First-principles data

Formula & Symmetry & Case & Theory & Remark & Result \\
\hline
4H-SiC & P63mc & F on C's site next to Ga on Si's site, 4H polytype, charge +2, C1 symmetry, atom: the defect's F, with 2 Si as neighbours & HSE06 at r²SCAN's lattice & - & largest wavenumber from the one-atom partial Hessian (rest of the lattice frozen) 299 cm-1 \\
2H-tungsten(IV) selenide & - & silicon substitutional on selenium & r²SCAN+rVV10 & - & nearest-neighbour Si–W distance, charge state 0 2.40 Å; Si off-site displacement, q = 0 0.27 Å \\
Si(100)-(2×1), with one OH and one H on each dimer, and every OH on the same side of the row & - & band of the torsion of CH3 bonded to C (mixed with the skeletal bend at Hf bonded to three N and O; skeletal bend at N bonded to two C and Hf; one mode per cell) at the reacting site after the step O-H* + Hf(NEtMe)4 → O-Hf(NEtMe)3* + HNEtMe, 1.2 nm² cell & PBEsol & not checked against measurements; the product may have lower forms; rough, from few k-points & IR intensity per cell summed over both in-plane directions 11 km/mol \\
polar orthorhombic (Pca21) Hf0.5Zr0.5O2 with Ca on 3.12% of the cation sites and compensating vacancies on 1.56% of the O sites & - & (001) film at -1% biaxial strain, one quasi-random Zr16Hf15CaO63 cell, single domain, axis 1 the long one and 3 along the polarization as counted from fluorite & r2SCAN & not checked against measurements & stiffness matrix element C44 88 GPa; stiffness matrix element C55 86 GPa; stiffness matrix element C66 125 GPa \\
a-Al$_2$O$_3$ (7.2 OH/nm²) & - & reaction SiMe3Cl → SiC3H9* + Cl* (SiMe3Cl = chlorotrimethylsilane), 1.11 nm² periodic slab, gas held at 10 Pa & transition-state theory on ωB97M-V//r²SCAN+rVV10 & r2SCAN+rVV10 missed its lab check on sticking probabilities; one patch of a glass that a learned potential made; the slab has a lower form; with estimated vibrations & lg(k/s⁻¹) for the reaction starting from the adsorbed state, 250 °C 3.3 \\
polar orthorhombic (Pca21) ZrO2 with Zn on 3.12% of the cation sites and W on 3.12% of the cation sites & - & stress-free, one quasi-random Zr30ZnWO64 cell & r²SCAN+rVV10 & - & average effective coordination number of Zn 5.4; average bond distance of Zn to its bonded neighbors 2.130 Å; average effective coordination number of Zr 6.7; average bond distance of Zr to its bonded neighbors 2.142 Å; average effective coordination number of W 6.2; average bond distance of W to its bonded neighbors 1.968 Å \\
ordered Ge$_{0.25}$Si$_{0.75}$ & P-4m2 & carbon interstitial, ordered alloy & DD-RSH-CAM & - & nearest-neighbour C–Si distance, charge state +1 1.78 Å; nearest-neighbour C–Si distance, charge state 0 1.74 Å; nearest-neighbour C–Si distance, charge state -1 1.77 Å \\
interface between fcc Cu(111) and MnP-type PdSi(010) & - & written bottom/top, 24:4 surface unit cells matched, mismatch strain up to 1.4%, each crystal twisted by 5° from the previous one (close-packed rows) & PBEsol & the same calculation in r2SCAN missed its lab check; an idealized interface & work of adhesion between bottom Cu and top PdSi 2.60 J/m^2 \\
As replacing Si at the coincidence-lattice interface between Si-terminated CoSi$_2$(111) and β-Si$_3$N$_4$(0001) & - & A = 0.49 nm² per solute, coincidence lattice of 4:1 surface meshes, azimuthal rotation 0°, Si$_3$N$_4$ strained by -1.2% and -1.2% & r2SCAN & not checked against measurements; an idealized interface, with no sites tried inside the Si3N4; the fracture surfaces are metastable & free-surface segregation energy (substitutional, bulk CoSi$_2$ reference, solute on the CoSi$_2$ fracture face, negative = binding) -1.50 eV \\
gaseous InMe2(O2CH) & - & name: (formato)dimethylindium & binary-encounter-Bethe (BEB) theory on Hartree-Fock orbitals with an ωB97M-V threshold & not checked against measurements & maximum of the total ionization cross section σ$_{ion}$(E) for electron collisions 13.9 Å²; peak position of the electron-impact ionization cross section 85 eV \\
amorphous InGaZnO4 of low density (5.24 g/cm³) & - & Ga atom (bonded to 4 O at 1.81 to 1.85 Å) (the lower in coupling of 2 such), defect-free, quenched sample 8 & r²SCAN with semicore states & such values missed their lab check; a learned potential made the glass & ⁷¹Ga C_Q -8.3 MHz \\
ordered In$_{0.125}$Al$_{0.875}$N & Cm & titanium interstitial, ordered alloy & HSE06 & a lower state may be missing; this method missed its lab check on levels & free-to-bound emission linewidth at 300 K (electron capture in charge state +3) 0.65 eV \\